RhVO4 in P21212 | r2SCAN | ρ 6.06 g/cm³ | cohesive energy E_c 5.38 eV atom⁻¹
Ti₃Fe₂Mn₃O₁₂ in P1, #1 | r²SCAN+U | ρ 4.75 g/cm³ | energy above the lowest-energy combination of other phases 25 meV atom⁻¹
MnLaCaH₆ in F4̄3m, #216 | PBE | calculated direct gap E_g^dir 1.35 eV
Zn₃Sm in Cmcm, #63 | PBE | ρ 7.32 g/cm³ | energy above the lowest-energy combination of other phases 36 meV atom⁻¹ | electronic DOS g(E_F) 0.56 per eV per atom
SnAuRb₂ in Cmcm, #63 | r2SCAN | magnetic moment per atom 0.2 μ_B/atom
RbNaTe in P4/nmm | r2SCAN | formation energy from the elements -1.2 eV atom⁻¹
BiCs₆TeF in F4̄3m, #216 | r2SCAN | cell volume per atom 46 A^3/atom
Rh₂SrSb₂ in I4/mmm, #139 | r2SCAN | largest local moment 0.38 μ_B | volume magnetization μ_0M 0.09 T | unsigned degree of spin polarisation at E_F 8 % | energy advantage of parallel spin alignment over the best alternative arrangement 1 meV per magnetic atom